Crystal & Space group & Functional & Absorption of a small sphere in water (400 to 700 nm) [μm²/μm³] & Absorption of a small sphere in water (700 to 1350 nm) [μm²/μm³] \\
\hline
calcium iridium silicide (CaIrSi$_{3}$) & I4mm & r2SCAN & 18 & 4.8 \\
ordered K$_{2}$Mg$_{0.5}$Cd$_{0.5}$Sn & P$\bar{6}$m2 & r2SCAN & 15 & 4.1 \\